| Formula | Case | Method | Remark | Arrhenius activation energy of the reaction from the adsorbed state (250 °C) [eV] | Log10 of the rate constant of the reaction from the adsorbed state in s⁻¹ (250 °C) | Log10 of the reaction probability per collision (250 °C) |
|---|---|---|---|---|---|---|
| amorphous SiO2 film surface with an areal OH density of 4.1/nm² | reaction O-H* + HfCl4 → O-HfCl3* + HCl at a full inhibitor layer of (3-aminopropyl)triethoxysilane (bound by APTES + H* → SiC7H18NO2* + C2H6O; 1.4 per nm²), 1.45 nm² periodic slab, gas held at 10 Pa | transition-state theory on optB88-vdW//r²SCAN+rVV10 | not checked against measurements; from a constrained structure, not a true saddle; one patch of a glass that a learned potential made; the products lie above the transition state; the slab has a lower form; with estimated vibrations | 0.12 | 11.9 | 0.0 |